DFT results

* C8H14MgN4O8 (space group P21/c): hybrid DFT (HSE06) computed band gap 5.00 eV
* Sc6TeSe2S3 (space group C2/m): DFT (r2SCAN) nearest neighbours (Sc–S) 2.52 Å, nearest neighbours (Sc–Se) 2.80 Å, nearest neighbours (Sc–Te) 2.91 Å
* HgNiOsO6 (space group P312): hybrid DFT (HSE06) computed band gap 0.82 eV
* In5Sn (space group C2/m): DFT (r2SCAN) mean Bader basin volume (In) 26.5 Å³, mean Bader basin volume (Sn) 29.3 Å³
* Rb2PtSeS (space group Imm2): r2SCAN+rVV10 hole mass (along a) 0.71 m_e, hole mass (along c) 1.4 m_e, hole mass (along b) 11 m_e
* Hf2FeB2 (space group P4/mbm): DFT (r2SCAN) states at the Fermi level 0.32 per eV per atom
* ScZr5Ru6 (space group Cmmm): DFT (r2SCAN) mean Bader charge (Sc) 1.54 e, mean Bader charge (Zr) 1.55 e, mean Bader charge (Ru) -1.55 e
* TaFeRu2 (space group Fm-3m): DFT (r2SCAN) interband ε2 (3 eV) 29, interband ε2 (5 eV) 15
* CaMgAg4 (space group C2/m): DFT (r2SCAN) interband ε2 (3 eV) 4.1, interband ε2 (5 eV) 3.8
* CaPd6Sn (space group P-6m2): DFT (r2SCAN) resistivity times mean free path along worst axis 34.4 ×10⁻¹⁶ Ω m²
* Li2Sr4Al2Ta2ON8 (space group P21/c): DFT (r2SCAN) bulk modulus 88 GPa
* NaLiUCl6 (space group P-31c): r2SCAN+U sizes of spin moments (with spin-orbit coupling, U) 1.77 μB, net spin moment (with spin-orbit coupling) 1.90 μB per formula unit
* Ca8Sb5Te (space group I-4): r2SCAN+rVV10 elastic constant (C16) -2.1 GPa
* C11H18N6 (space group P-1): r2SCAN+rVV10 shifted to the HSE06 gap refractive index at long wavelengths 1.68, electronic permittivity 2.83, refractive index at 589 nm 1.70, birefringence at long wavelengths 0.111, birefringence at 589 nm 0.119, Abbe number 48
* KIBr (space group I4/mmm): hybrid DFT (HSE06) computed least direct gap 2.69 eV, computed band gap with spin-orbit coupling 2.38 eV, computed least direct gap with spin-orbit coupling 2.38 eV
* tetragonal RbCrF3 perovskite: hybrid DFT (HSE06) computed band gap 3.97 eV